DFT results

crystal & system & theory & remark & result \\
\hline
polar Pca2₁ phase of HfO₂ with 9.38 cat.% Ti & fully relaxed, one Hf₂₉Ti₃O₆₄ special quasirandom structure (SQS), single-domain, x_1 along the long axis and x_3 along P, with P referenced to fluorite & DFT-PBEsol & not checked against measurements & elastic constant C11 306 GPa; elastic constant C22 376 GPa; elastic constant C33 369 GPa; elastic constant C23 112 GPa; elastic constant C13 75 GPa; elastic constant C12 109 GPa \\
NH₃/β-Si₃N₄(0001) with 6.0 Cl nm⁻² and 6.0 NH nm⁻² & undissociated, 0.67 molecules/nm² & r2SCAN+rVV10 & - & deformation energy of the surface 0.01 eV; deformation energy of the adsorbate 0.00 eV; interaction energy of the deformed adsorbate and surface -0.20 eV; nonlocal dispersion term of the adsorption energy -0.09 eV; zero-point energy change on adsorption 0.04 eV; highest harmonic wavenumber of the adsorbate 3578 cm-1 \\